[PBEsol] Ru3OsSi4 (No. 229): magnetic moment = 0.00 μ_B/atom
[r2SCAN] LiPd2Cu2 (No. 166): magnetic moment = 0.00 μ_B/atom
[r2SCAN] Ti5Sn2H8 (No. 123): magnetic moment = 0.00 μ_B/atom
[r2SCAN] TiTa13C7 (No. 143): magnetic moment = 0.00 μ_B/atom